Computed values

Task: estimate the HSE06 + SOC result for holes in PtNa2S2 [Cmc21].
Answer: thermopower S with 1e+18 carriers/cm³ at 600 K 782 μV/K, thermopower S with 1e+19 carriers/cm³ at 600 K 584 μV/K, thermopower S with 1e+20 carriers/cm³ at 600 K 386 μV/K and thermopower S with 1e+21 carriers/cm³ at 600 K 192 μV/K

Q: What does HSE06 + SOC give for conduction electrons in Cu2GeO3 [Imm2]?
A: The thermopower S with 1e+18 carriers/cm³ at 600 K is -473 μV/K, the thermopower S with 1e+19 carriers/cm³ at 600 K is -278 μV/K and the thermopower S with 1e+20 carriers/cm³ at 600 K is -111 μV/K.

Q: What does HSE06 + SOC give for conduction electrons in Ba2LiB5O10 [P21/m]?
A: The thermopower S with 1e+18 carriers/cm³ at 600 K is -558 μV/K, the thermopower S with 1e+19 carriers/cm³ at 600 K is -362 μV/K, the thermopower S with 1e+20 carriers/cm³ at 600 K is -180 μV/K and the thermopower S with 1e+21 carriers/cm³ at 600 K is -72 μV/K.

Task: estimate the r2SCAN + SOC result for holes in cadmium(II) sulfide [P63mc].
Answer: thermopower S with 1e+18 carriers/cm³ at 600 K 679 μV/K, thermopower S with 1e+19 carriers/cm³ at 600 K 481 μV/K, thermopower S with 1e+20 carriers/cm³ at 600 K 286 μV/K and thermopower S with 1e+21 carriers/cm³ at 600 K 114 μV/K

Q: What does HSE06 + SOC give for holes in metamunirite (sodium trioxovanadate(V)) (remark: The holes are so heavy that they may hop rather than move in bands, which the calculation assumes)?
A: The thermopower S with 1e+18 carriers/cm³ at 600 K is 868 μV/K, the thermopower S with 1e+19 carriers/cm³ at 600 K is 670 μV/K, the thermopower S with 1e+20 carriers/cm³ at 600 K is 471 μV/K and the thermopower S with 1e+21 carriers/cm³ at 600 K is 274 μV/K.

Q: What does r2SCAN + SOC give for conduction electrons in Ga2ZnTe3S [P1]?
A: The thermopower S with 1e+18 carriers/cm³ at 600 K is -420 μV/K, the thermopower S with 1e+19 carriers/cm³ at 600 K is -233 μV/K and the thermopower S with 1e+20 carriers/cm³ at 600 K is -120 μV/K.

Q: What does r2SCAN + SOC give for conduction electrons in BaSiP2O8 [C2/m]?
A: The thermopower S with 1e+18 carriers/cm³ at 600 K is -502 μV/K, the thermopower S with 1e+19 carriers/cm³ at 600 K is -306 μV/K, the thermopower S with 1e+20 carriers/cm³ at 600 K is -131 μV/K and the thermopower S with 1e+21 carriers/cm³ at 600 K is -39 μV/K.

Task: estimate the r2SCAN + SOC result for conduction electrons in HfCu4Te4 [I-42m] (remark: The undoped crystal's own electrons and holes change the coefficient by 10 μV/K or more up to 10¹⁸ per cm³ at 900 K, and the second set's often at heavier doping and lower temperature too. Those values hang on the gap, and on giving electrons and holes the same relaxation time. r2SCAN usually makes a gap too narrow. HSE06 gives these bands a gap of 1.88 eV).
Answer: thermopower S with 1e+18 carriers/cm³ at 600 K -669 μV/K, thermopower S with 1e+19 carriers/cm³ at 600 K -471 μV/K, thermopower S with 1e+20 carriers/cm³ at 600 K -275 μV/K and thermopower S with 1e+21 carriers/cm³ at 600 K -103 μV/K

Task: estimate the HSE06 + SOC result for holes in As2Te2S [R-3m].
Answer: thermopower S with 1e+18 carriers/cm³ at 600 K 672 μV/K, thermopower S with 1e+19 carriers/cm³ at 600 K 475 μV/K, thermopower S with 1e+20 carriers/cm³ at 600 K 281 μV/K and thermopower S with 1e+21 carriers/cm³ at 600 K 116 μV/K

Q: What does r2SCAN + SOC give for holes in PrKTe2 [R-3m]?
A: The thermopower S with 1e+18 carriers/cm³ at 600 K is 511 μV/K, the thermopower S with 1e+19 carriers/cm³ at 600 K is 317 μV/K, the thermopower S with 1e+20 carriers/cm³ at 600 K is 153 μV/K and the thermopower S with 1e+21 carriers/cm³ at 600 K is 57 μV/K.

Task: estimate the r2SCAN + SOC result for conduction electrons in Bi2ZnCa2 [Cmc21] (remark: The undoped crystal's own electrons and holes change the coefficient by 10 μV/K or more up to 10²⁰ per cm³ at 300 K, up to 10²⁰ at 600 K and up to 10²⁰ at 900 K, and the second set's often at heavier doping and lower temperature too. Those values hang on the overlap, and on giving electrons and holes the same relaxation time. r2SCAN can close a real gap. HSE06 gives these bands no gap).
Answer: thermopower S with 1e+18 carriers/cm³ at 600 K -21 μV/K, thermopower S with 1e+19 carriers/cm³ at 600 K -28 μV/K, thermopower S with 1e+20 carriers/cm³ at 600 K -73 μV/K and thermopower S with 1e+21 carriers/cm³ at 600 K -45 μV/K

Task: estimate the r2SCAN + SOC result for holes in BaSr2P2O8 [R-3m].
Answer: thermopower S with 1e+18 carriers/cm³ at 600 K 841 μV/K, thermopower S with 1e+19 carriers/cm³ at 600 K 643 μV/K, thermopower S with 1e+20 carriers/cm³ at 600 K 444 μV/K and thermopower S with 1e+21 carriers/cm³ at 600 K 246 μV/K

Task: estimate the HSE06 + SOC result for conduction electrons in Be2CdSe3 [Fdd2].
Answer: thermopower S with 1e+18 carriers/cm³ at 600 K -453 μV/K, thermopower S with 1e+19 carriers/cm³ at 600 K -267 μV/K and thermopower S with 1e+20 carriers/cm³ at 600 K -127 μV/K

Q: What does r2SCAN + SOC give for holes in CdK4Br6 [R-3c] (remark: The holes are so heavy that they may hop rather than move in bands, which the calculation assumes)?
A: The thermopower S with 1e+18 carriers/cm³ at 600 K is 796 μV/K, the thermopower S with 1e+19 carriers/cm³ at 600 K is 598 μV/K, the thermopower S with 1e+20 carriers/cm³ at 600 K is 400 μV/K and the thermopower S with 1e+21 carriers/cm³ at 600 K is 202 μV/K.

Q: What does r2SCAN + SOC give for holes in MgSrBaAs2 [Cmc21]?
A: The thermopower S with 1e+18 carriers/cm³ at 600 K is 585 μV/K, the thermopower S with 1e+19 carriers/cm³ at 600 K is 390 μV/K, the thermopower S with 1e+20 carriers/cm³ at 600 K is 213 μV/K and the thermopower S with 1e+21 carriers/cm³ at 600 K is 79 μV/K.

Q: What does r2SCAN + SOC give for conduction electrons in alpha-arsenic(III) selenide?
A: The thermopower S with 1e+18 carriers/cm³ at 600 K is -689 μV/K, the thermopower S with 1e+19 carriers/cm³ at 600 K is -491 μV/K, the thermopower S with 1e+20 carriers/cm³ at 600 K is -294 μV/K and the thermopower S with 1e+21 carriers/cm³ at 600 K is -105 μV/K.

Task: estimate the HSE06 + SOC result for electrons in Tl3TaSe4 [I-43m].
Answer: thermopower S with 1e+18 carriers/cm³ at 600 K -642 μV/K, thermopower S with 1e+19 carriers/cm³ at 600 K -444 μV/K, thermopower S with 1e+20 carriers/cm³ at 600 K -258 μV/K and thermopower S with 1e+21 carriers/cm³ at 600 K -121 μV/K

Task: estimate the r2SCAN + SOC result for electrons in Mg2CdSe3 [Cc].
Answer: thermopower S with 1e+18 carriers/cm³ at 600 K -377 μV/K, thermopower S with 1e+19 carriers/cm³ at 600 K -190 μV/K and thermopower S with 1e+20 carriers/cm³ at 600 K -60 μV/K

Task: estimate the r2SCAN + SOC result for holes in vacancy-ordered double perovskite Rb2SnBr6 [Fm-3m].
Answer: thermopower S with 1e+18 carriers/cm³ at 600 K 724 μV/K, thermopower S with 1e+19 carriers/cm³ at 600 K 526 μV/K, thermopower S with 1e+20 carriers/cm³ at 600 K 331 μV/K and thermopower S with 1e+21 carriers/cm³ at 600 K 150 μV/K

Q: What does HSE06 + SOC give for conduction electrons in BeZnGe2N4 [I-4]?
A: The thermopower S with 1e+18 carriers/cm³ at 600 K is -418 μV/K, the thermopower S with 1e+19 carriers/cm³ at 600 K is -227 μV/K and the thermopower S with 1e+20 carriers/cm³ at 600 K is -78 μV/K.

Task: estimate the r2SCAN + SOC result for electrons in Rb3MgH5 [I4/mcm].
Answer: thermopower S with 1e+18 carriers/cm³ at 600 K -669 μV/K, thermopower S with 1e+19 carriers/cm³ at 600 K -471 μV/K, thermopower S with 1e+20 carriers/cm³ at 600 K -276 μV/K and thermopower S with 1e+21 carriers/cm³ at 600 K -105 μV/K

Task: estimate the r2SCAN + SOC result for holes in CuSnAsS4 [Imma] (remark: The undoped crystal's own electrons and holes change the coefficient by 10 μV/K or more up to 10¹⁸ per cm³ at 300 K, up to 10¹⁹ at 600 K and up to 10²⁰ at 900 K, and the second set's often at heavier doping and lower temperature too. Those values, of which some even have their sign reversed, hang on the gap, and on giving electrons and holes the same relaxation time. r2SCAN usually makes a gap too narrow. HSE06 gives these bands a gap of 0.66 eV).
Answer: thermopower S with 1e+18 carriers/cm³ at 600 K -65 μV/K, thermopower S with 1e+19 carriers/cm³ at 600 K 188 μV/K, thermopower S with 1e+20 carriers/cm³ at 600 K 303 μV/K and thermopower S with 1e+21 carriers/cm³ at 600 K 126 μV/K

Q: What does r2SCAN + SOC give for holes in BaSrTe2 [R-3m]?
A: The thermopower S with 1e+18 carriers/cm³ at 600 K is 569 μV/K, the thermopower S with 1e+19 carriers/cm³ at 600 K is 372 μV/K, the thermopower S with 1e+20 carriers/cm³ at 600 K is 187 μV/K and the thermopower S with 1e+21 carriers/cm³ at 600 K is 67 μV/K.

Q: What does HSE06 + SOC give for electrons in zinc-blende BeS [F-43m]?
A: The thermopower S with 1e+18 carriers/cm³ at 600 K is -558 μV/K, the thermopower S with 1e+19 carriers/cm³ at 600 K is -361 μV/K, the thermopower S with 1e+20 carriers/cm³ at 600 K is -175 μV/K and the thermopower S with 1e+21 carriers/cm³ at 600 K is -52 μV/K.